Simulation summary

| crystal | space group | system | theory | remark | base-10 logarithm of the diffusivity D (m²/s) at 100 °C | base-10 logarithm of the diffusivity D (m²/s) at 400 °C | base-10 logarithm of the diffusivity D (m²/s) at 800 °C | activation energy for diffusion from the Arrhenius slope at 400 °C [eV] | log₁₀ of the diffusivity prefactor in m²/s at 400 °C |
|---|---|---|---|---|---|---|---|---|---|
| rhodium silicide | #62 | interstitial bromine diffusion, stable site: Br in place of Si, Si pushed out, slowest path, the [100] direction | r2SCAN + harmonic transition-state theory | not checked against measurements; the lowest interstitial has a host atom off its site, which may take a high barrier to reach; the small cell strains the interstitial, raising its energy; the small cell strains the saddle, raising its energy; a lower path may have been missed; most of the impurity would be trapped at vacancies, so a measured diffusivity would be lower | -39.0 | -24.7 | -18.1 | 2.37 | -7.0 |
| diniobium nitride | #162 | interstitial oxygen diffusion, transport along [001], the axis of lowest mobility | r2SCAN + harmonic transition-state theory | not checked against measurements | -42.4 | -26.2 | -18.6 | 2.70 | -5.9 |
| trimolybdenum silicide | #223 | interstitial carbon diffusion | RPBE + harmonic transition-state theory on rescaled r2SCAN geometries and vibrations | not checked against measurements; most of the impurity would be trapped at vacancies, so a measured diffusivity would be lower | -10.6 | -8.8 | -8.1 | 0.28 | -6.7 |
| VSi2 | P6222 | Br migration by the interstitial mechanism, at rest Br takes a site of Si and pushes that atom out, in the slowest direction, along [001] | PBEsol + harmonic transition-state theory on rescaled r2SCAN geometries and vibrations | not checked against measurements; the lowest interstitial has a host atom off its site, which may take a high barrier to reach; in the undisturbed crystal it would dissolve less, bind to vacancies much more strongly and perhaps move faster; the small cell strains the saddle, raising its energy; most of the impurity would be trapped at vacancies, so a measured diffusivity would be lower | -29.2 | -19.5 | -15.0 | 1.60 | -7.5 |